DFT results

We ran HSE on triclinic Mg3Zn15Ge2F40 in P1 and found that its ΔE_f is -2.61 eV/atom.
We ran r²SCAN on the (10-12) surface of Ca2Sm3Pt3 in P63/mcm and found that its surface energy γ is 0.73 J/m^2.